Computed values

At the HSE06 hybrid DFT level, LiAcMo6Se6S2 (P1) shows a calculated VBM–CBM gap of 1.44 eV.
According to r2SCAN meta-GGA, N12 Te3 Zr10 (P-3m1) has a D_calc of 6.37 g/cm3, a signed distance to the hull of all other phases (positive above) of 87 meV atom⁻¹, an E_coh of 6.43 eV atom⁻¹ and a density of states at the Fermi energy of 0.11 per eV per atom.
According to r2SCAN meta-GGA, padmaite (BiPdSe) has a formation energy from the elements of -0.40 eV atom⁻¹.
At the G0W0 with spin-orbit coupling level, Bi2S3 (R-3m) shows a calculated VBM–CBM gap of 0.66 eV. When Bi2S3 (orthorhombic, Pnma) is measured, the band gap is 1.3 eV.